DFT results

Calculations on the reaction CH3CCHC(CH)O* + O* → CH3CCHC(C)O* + OH* on Mo(321) with harmonic transition-state theory on RPBE//rev-vdW-DF2 yield a log10(k_f/s⁻¹) at 200 °C, per site at unit coverages of 1.3, a log10(k_f/s⁻¹) at 300 °C, per site at unit coverages of 3.3, a log10(k_f/s⁻¹) at 400 °C, per site at unit coverages of 4.8 and a base-10 logarithm of the per-site reverse rate constant in s⁻¹ at 300 °C and unit coverages of 1.8.
With harmonic transition-state theory on optB88-vdW//rev-vdW-DF2, we obtain for the reaction MoOI* → MoO* + I* on Si-terminated Mo3Si(110) (remark: the same calculation in rev-vdW-DF2 missed its lab check on barriers) a log10 k_fwd (s⁻¹) at 200 °C of 6.3, a log10 k_fwd (s⁻¹) at 300 °C of 7.4, a log10 k_fwd (s⁻¹) at 400 °C of 8.1 and a base-10 logarithm of the per-site reverse rate constant in s⁻¹ at 300 °C and unit coverages of 12.2.